{"formula": "Ag2Fe2Rh8AlGa3", "sg": "I4/mmm, tetragonal", "xc": "MS1", "net magnetic moment [μB per atom]": 0.59}
{"formula": "SrAu2Cu", "sg": "R-3m", "case": "(10-10) surface, 10.2 Å film", "xc": "r2SCAN+SOC", "work function [eV]": 3.58}